Calculated properties

Calculations on Mn2ThGe2 (I4/mmm) with r2SCAN yield a sizes of spin moments (with spin-orbit coupling, Mn) of 3.60 μB.
With r2SCAN, we obtain for Cu3Pt2Ba (P6/mmm) a plasma frequency of 4.70 eV, a rms Fermi velocity of 7.69 ×10⁵ m/s, a resistivity times mean free path of 17.7 ×10⁻¹⁶ Ω m², a lowest plasma frequency of 4.20 eV, a highest plasma frequency of 5.56 eV and a resistivity times mean free path along best axis of 13.5 ×10⁻¹⁶ Ω m².
With r2SCAN, we obtain for CaTa2F11 (Ibam) a log moment slope with log volume of 0.03 and a hydrostatic bulk modulus of 66.0 GPa.
With r2SCAN, we obtain for KZn2(HPO4)(PO4) (P-1) a nearest neighbours (H–O) of 1.00 Å, a nearest neighbours (P–O) of 1.52 Å, a nearest neighbours (Zn–O) of 1.90 Å and a nearest neighbours (K–O) of 2.70 Å.
With r2SCAN+U, we obtain for MgMnAs2O7 (P21/c) a largest spin moment within a sphere of 4.21 μB, a mean spin splitting in the top 1 eV of filled states of 0.003 eV and a mean spin splitting in the bottom 1 eV of empty states of 0.003 eV.
Calculations on Au3PdLa (P21/m) with r2SCAN yield a mean Bader charge (La) of 1.68 e, a mean Bader charge (Pd) of -0.46 e and a mean Bader charge (Au) of -0.40 e.
Calculations on MnAgCsTe2 (Cmme) with r2SCAN+rVV10 yield a nearest neighbours (Ag–Te) of 2.63 Å, a nearest neighbours (Mn–Te) of 2.74 Å and a nearest neighbours (Cs–Te) of 3.87 Å.
Calculations on GaHf3 (Cmcm) with r2SCAN yield a mean interband ε2 from 800 to 2500 nm of 27.
Calculations on Al14Ru (P42/mnm) with r2SCAN yield an interband ε2 (0.5 eV) of 216, an interband ε2 (0.75 eV) of 138, an interband ε2 (1 eV) of 112, an interband ε2 (1.25 eV) of 94, an interband ε2 (1.5 eV) of 63 and an interband ε2 (2 eV) of 37.
With r2SCAN, we obtain for Pt2SrS4 (P21/m) a bulk modulus of 57 GPa.
Calculations on PdMn4V5 (P4/mmm) with r2SCAN yield an interband ε2 (0.5 eV) of 77, an interband ε2 (0.75 eV) of 36, an interband ε2 (1 eV) of 25, an interband ε2 (1.25 eV) of 22, an interband ε2 (1.5 eV) of 20 and an interband ε2 (2 eV) of 19.
With r2SCAN, we obtain for MgTi5Zn6 (Immm) an elastic constant (C44) of 97.1 GPa, an elastic constant (C55) of 65.3 GPa and an elastic constant (C66) of 102 GPa.